Simulation summary

NaPbF3 (R3c) by DFT (r2SCAN) => density 6.04 g/cm³, decomposition energy (negative if stable) 19 meV per atom, atomization energy per atom 4.00 eV per atom
ordered Cs0.5Li0.5Cl (P4/nmm, No. 129) by hybrid DFT (HSE06) => calculated energy gap 6.49 eV
U3Ir4Ge4 (Cm) by DFT (r2SCAN) => net magnetization 0.03 μB per atom
Na4NiO4 (P42/nmc, No. 137) by DFT (r2SCAN) => net magnetization 0.44 μB per atom
BaLu2ZnO5 (Immm, No. 71) by hybrid DFT (HSE06) => average volume per atom 13.4 Å3/atom
ThOs (Cmcm, No. 63) by DFT (PBE) => average volume per atom 23.2 Å3/atom
SrThBr6 (P-31c, No. 163) by hybrid DFT (HSE06) => calculated energy gap 5.46 eV
LaWO3N (P1) by r2SCAN+rVV10 => E_form -2.59 eV per atom
Cs2K2RhO4 (C2/m) by DFT (r2SCAN) => net magnetization 0.00 μB per atom
RuAsTe (P21/c) by hybrid DFT (HSE06) => calculated Eg (direct) 1.85 eV
Mn2Ga (P6/mmm, No. 191) by DFT (PBE) => E_form 0.01 eV per atom
Na2BeF4 (P-3m1, No. 164) by hybrid DFT (HSE06) => calculated Eg (direct) 8.82 eV